{"compound": "FeAuF6", "space_group": "R-3, rhombohedral", "method": "r2SCAN+U", "mean Bader charge (Fe) [e]": 2.15, "mean Bader charge (Au) [e]": 1.69, "mean Bader charge (F) [e]": -0.64}
{"compound": "La6MoO12", "space_group": "R-3, rhombohedral", "method": "GW (G₀W₀@r2SCAN)", "computed least direct gap [eV]": 4.18, "quasiparticle weight at valence top": 0.75, "quasiparticle weight at conduction bottom": 0.76, "computed band gap with spin-orbit coupling [eV]": 4.15, "computed least direct gap with spin-orbit coupling [eV]": 4.15}
{"compound": "Li2Tl3NpSe6", "space_group": "C2/m, monoclinic", "method": "r2SCAN+rVV10", "nearest neighbours (Np–Se) [Å]": 2.72, "nearest neighbours (Li–Se) [Å]": 2.79, "nearest neighbours (Tl–Se) [Å]": 3.05}
{"compound": "BaAlNbO5", "space_group": "C2/c, monoclinic", "method": "r2SCAN", "distance to the next valence band [eV]": 0.07}